Simulation summary

α-cristobalite SiO2(101) with 4.9 single silanols per nm², reaction O-SiH2Me* + H2O → O-SiHMe(OH)* + H2 (co-reactant's ligand exchange; following O-H* + SiH3Me → O-SiH2Me* + H2; the grafted Si is bonded to one O of the surface), 1.63 nm² cell by r2SCAN+rVV10 => calculated energy gap of the unreacted thin slab including surface states 6.45 eV, calculated thin-slab band gap including surface states at the transition state 5.23 eV, calculated thin-slab E_g including surface states after reaction and desorption of any gaseous byproduct 6.42 eV